Computed values

Formula & Case & Functional & Remark & Result \\
\hline
amorphous WO3 with 4.1 OH per nm² (a model of tungsten's native oxide) & reaction [C2H3O2]* + MoO2Cl2 → Cl* + [C2H3O2]MoO2Cl at a full inhibitor layer of acetic acid (bound by AcOH + OH* → C2H3O2* + H2O; 3.4 per nm²), less one molecule per cell,, 1.46 nm² cell & rev-vdW-DF2//r2SCAN+rVV10 & not checked against measurements; from a constrained structure, not a true saddle; one patch of a glass that a learned potential made & transition-state energy (relative to the separated reactants) 1.39 eV; activation barrier (from the adsorbed state) 2.03 eV \\
Si in place of one Rh atom 3.3 Å below the Si-terminated MnP-type RhSi(011) surface & axes b < a < c & r2SCAN+rVV10 on rescaled rev-vdW-DF2 geometries & the same calculation in rev-vdW-DF2 missed its lab check on pure metals; a whole plane shifted sideways, so it may depend on the slab's size & substitution energy (Si taken from solid Si, Rh returned to solid Rh) 2.63 eV \\